Calculated properties

triclinic In2ZnS2Se2 (P1, no. 1), S-site P (site 2 of 2), 1-in-10 replacement by r2SCAN => ΔE_sub 2.1 eV
tetragonal NiIr4Ru4 (I4/mmm, no. 139), (110) surface plane, 11.3 Å slab by LDA => N(E) within ~0.2 eV of E_F 1.209 states/eV per atom
hexagonal ZrO, O-site B, 1-in-18 replacement by PBEsol => N(E) within ~0.4 eV of E_F 0.202 states/eV per atom
tetragonal NiPt4Co3 (I4/mmm, no. 139), (100) surface plane, 5.7 Å slab by HSE06 => calculated E_g 0.0 eV
tetragonal Ag2MgGeSe4 (I-4, no. 82), (100) surface plane, 8.9 Å slab by r2SCAN => surface energy per unit area 0.5 J/m²
Sc6GeSe2S3 (C2/m) by HSE06 => N(E) within ~0.4 eV of E_F 0.358 states/eV per atom
rhombohedral ordered Mo1.5W1.5Si (R32, no. 155) by PBEsol => bulk modulus 282 GPa
tetragonal BiGaPt5 (P4/mmm, no. 123), Bi-site As, 1-in-4 replacement by r2SCAN => ΔE_sub -0.1 eV